Formula & Symmetry & Case & Method & Result \\
\hline
AlMn$_2$Ge & I4mm & +1% [110] uniaxial strain & r2SCAN & average transverse strain -0.214 % \\
Cd$_3$ZnS$_4$ & I$\bar{4}$2m & - & GW (G0W0 from r2SCAN) & calculated lowest direct bandgap 2.470 eV \\
Ag$_2$Au$_2$Ca$_2$SiGe$_3$ & C2 & - & r2SCAN & crystallographic density D$_x$ 7.791 g/cm^3; mean distance to the closest neighbouring atom 2.622 Å; unit-cell parameter a 6.132 Å; length of lattice vector b 10.58 Å; lattice parameter c 6.149 Å; β (conventional cell) 90.01 deg \\
Bi$_2$Mg$_2$BaO$_8$ & R$\bar{3}$ & - & r2SCAN & crystallographic density D$_x$ 6.380 g/cm^3; mean distance to the closest neighbouring atom 2.089 Å; unit-cell parameter a 5.318 Å; lattice parameter c 23.34 Å; mean distance between the bismuth site and the 4 closest atoms 2.002 Å \\